DFT-LDA run on BiSbTe3 (C2) finished: E_form = -0.04 eV atom⁻¹
LAK run on Hf4CN (P2/c) (remark: doubtful: it includes the strain energy of another functional's geometry) finished: E_form = -1.00 eV atom⁻¹
DFT-LDA run on trigonal CSi₃O₈ (P3m1) finished: E_form = -2.37 eV atom⁻¹
DFT (PBE) run on tetragonal Sr₂TiSnO₆ (I4/m) finished: E_form = -2.66 eV atom⁻¹
r2SCAN meta-GGA run on monoclinic HfWO₄ (Pc) (remark: doubtful: it includes the strain energy of another functional's geometry) finished: E_form = -2.78 eV atom⁻¹
r2SCAN meta-GGA run on orthorhombic Cd₇SnS₄Se₄ (Cmmm) (remark: doubtful: it includes the strain energy of another functional's geometry) finished: E_form = -0.62 eV atom⁻¹
DFT (PBEsol) run on cubic ZrCl (F4̄3m) (remark: doubtful: it includes the strain energy of another functional's geometry) finished: E_form = -0.31 eV atom⁻¹; vs experimental value: ZrCl (R-3m): formation enthalpy = -63 kcal/mol (single crystal, 298.15 K)
DFT (PBE) run on rhombohedral ordered Sn₀.₃₇₅Si₀.₆₂₅ (R3m) finished: E_form = 0.14 eV atom⁻¹
PET-OMAD-S (machine-learned potential) run on trigonal TaSnS₂Se₂ (P3m1) (remark: doubtful: it includes the strain energy of another functional's geometry) finished: E_form = -0.52 eV atom⁻¹
r2SCAN meta-GGA run on BaSnSTe (Pmm2) (remark: doubtful: it includes the strain energy of another functional's geometry) finished: E_form = -1.12 eV atom⁻¹
DFT (PBE) run on trigonal TiPtSSe₃ (P3m1) (remark: doubtful: it includes the strain energy of another functional's geometry) finished: E_form = -0.77 eV atom⁻¹
PW91 run on Ag2Au2TeSe (Amm2) (remark: doubtful: it relaxed to a cell whose proportions differ from the given one's by over 8%) finished: E_form = 0.11 eV atom⁻¹